Simulation summary

Formula & Symmetry & Case & Theory & Remark & Result \\
\hline
AuAlSTe & I212121, No. 24 & - & PBEsol & doubtful: the gap is so narrow that the bands may be inverted & CBM effective mass 0.07 m_0 \\
Li2Ga2O3Te & C2, No. 5 & - & PBEsol & - & CBM effective mass 0.34 m_0 \\
Bi2SbGaS6 & R3m, No. 160 & - & BEEF-vdW & doubtful & CBM effective mass 0.32 m_0 \\
MoFeIrGe & F-43m, No. 216 & - & OFR2 & not the ground state & ΔHf -0.05 eV/atom \\
Zn3Be2S4Se & I-4m2, No. 119 & - & SevenNet-l3i5+D3(BJ) (machine-learned potential) & without LO-TO splitting & highest phonon wavenumber at q = 0 (without LO–TO splitting) 606 cm-1 \\
C9H11NO3 & P1, No. 1 & under 1 GPa & rVV10 & - & distance from nitrogen to the furthest atom in its first coordination sphere 1.030 Å; volume change -5.581 % \\
SiGe & P-4m2 & +1.5% biaxial strain in the (100) plane & Tersoff (force field) & - & average volume per atom 21.7 Å^3/atom \\
ZrV2S & Cmcm, No. 63 & - & PBEsol & - & calculated band gap 0.00 eV \\
Sr3Fe3Si2NbO14 & P321, No. 150 & parallel spins & DD-RSH-CAM & - & calculated band gap 6.00 eV \\
TiV3W8 & P-4m2, No. 115 & - & r²SCAN & - & ρ 13.79 g/cc; avg. NN distance rNN 2.750 Å; lattice constant a 5.217 Å; lattice constant c 7.395 Å; average distance from the W site to its 6 nearest neighbors 2.610 Å \\
Ag5InF8 & C2/m, No. 12 & - & PET-MAD-S 1.6 (machine-learned potential) & doubtful: it relaxed to a cell whose proportions differ from the given one's by over 8% & GH 7.02 GPa; Young's modulus (Voigt–Reuss–Hill average) 20.13 GPa; VRH Poisson's ratio 0.434; aggregate compressional wave velocity VP 3.123 km s⁻¹; vt (polycrystal) 1.068 km s⁻¹; Debye temperature derived from elastic moduli 144.9 K \\
Sn13C & I-4m2, No. 119 & - & PET-MAD-S 1.6 (machine-learned potential) & - & average volume per atom 32.1 Å^3/atom \\
SnNS3 & R-3, No. 148 & -2.4% uniaxial strain parallel to [11-20] & HSE06 & - & average DOS within approximately ±0.2 eV of the Fermi level 0.150 states/eV per atom \\
CuNb13O33 & C2/m & +1.5% biaxial strain in the (100) plane & HSE06 & - & distance from copper to the furthest atom in its first coordination sphere 1.815 Å; relative change in the (100) interplanar spacing -1.236 % \\
Nb5Ru & P4/mmm, No. 123 & -1% biaxial strain parallel to (001) & MACE-MPA-0 (machine-learned potential) & - & average volume per atom 17.2 Å^3/atom \\
CoW3 & Fm-3m & - & PBEsol & without LO-TO splitting & highest phonon wavenumber at q = 0 (without LO–TO splitting) 200 cm-1 \\
TaAgCu4 & F-43m & - & SCAN+rVV10 & - & ΔHf 0.10 eV/atom \\
TaVNi12Ga2 & I4/mmm, No. 139 & - & MACE-MPA-0 (machine-learned potential) & - & min. optical phonon freq. at Γ (imag. as negative) 114.8 cm-1 \\
Sc6TeO12 & R-3, No. 148 & under 12 GPa & GW (G₀W₀@PBE) & - & calculated Eg (direct) 6.201 eV; median photon energy of the optical transitions 10.77 eV \\
CsAlSe3 & Cc, No. 9 & - & PET-OMAD-S (machine-learned potential) & without LO-TO splitting & highest phonon wavenumber at q = 0 (without LO–TO splitting) 393 cm-1 \\
Nb2FeNi9 & P4/mmm, No. 123 & - & r2SCAN+rVV10 & - & average DOS within approximately ±0.4 eV of the Fermi level 1.037 states/eV per atom; spin polarization around the Fermi energy -15.70 %; highest spin moment of any atom 3.317 μB \\
Y6AlN7 & I4/mmm, No. 139 & - & r²SCAN & - & CBM effective mass 0.23 m_0 \\
beta-chromium heminitride & P-31m, No. 162 & - & r²SCAN & - & average DOS within approximately ±0.2 eV of the Fermi level 0.980 states/eV per atom \\
BeHg3TeS3 & Amm2, No. 38 & - & HSE06 & - & average volume per atom 24.9 Å^3/atom \\